Simulation summary

ZnCdGe2As4 (space group I-4) by AM05 → calculated band gap 0.00 eV
Cs2MgGe (space group Cmcm), on the lattice of Cs2MgPb by HSE06 → calculated band gap 0.16 eV
RbIBr (space group Cm) by r2SCAN → calculated band gap 1.78 eV
Sc2PdSb3 (space group P-4m2), +0.75% biaxial strain in the (001) plane by r2SCAN → calculated band gap 0.00 eV
TiMnCoGa (space group F-43m) by AM05 → calculated band gap 0.00 eV
V2Se (space group P4/nmm), uniaxially strained by +0.8% along [001] by PBEsol+DMFT → calculated band gap 0.00 eV
YSO (space group Cm), Cm chemical order, 82% hetero-pairs by HISS → calculated band gap 4.30 eV
Co4Fe8SiGe3 (space group P-43m) by r2SCAN-L → calculated band gap 0.00 eV